Simulation summary

ferroelectric orthorhombic hafnia, C_O–H_i pair, charge 0, spin 1/2, on the O site with 3 Hf at a mean 2.10 Å, about C1 symmetry, nucleus: O with 3 Hf at 2.03 to 2.18 Å, 2.78 Å from the atom with the most spin / HSE06 (remark: this charge is never the stable one; the electron may be partly the host's own) / ¹⁷O principal hyperfine coupling constant (smallest in magnitude): -5.13 MHz / intermediate-magnitude principal value of the ¹⁷O hyperfine tensor: -5.34 MHz / ¹⁷O principal hyperfine coupling constant (largest in magnitude): -23.5 MHz / A_iso^core(¹⁷O): 4.84 MHz
θ-aluminum oxide (C2/m), H_i–H_i pair, charge +1, spin 1/2, about C1 symmetry, nucleus: O with 3 Al at 1.78 to 1.92 Å, 2.19 Å from the atom with the most spin / HSE06 (remark: this charge is never the stable one) / ¹⁷O principal hyperfine coupling constant (smallest in magnitude): -31.5 MHz / intermediate-magnitude principal value of the ¹⁷O hyperfine tensor: -31.7 MHz / ¹⁷O principal hyperfine coupling constant (largest in magnitude): -53.3 MHz / A_iso^core(¹⁷O): 5.15 MHz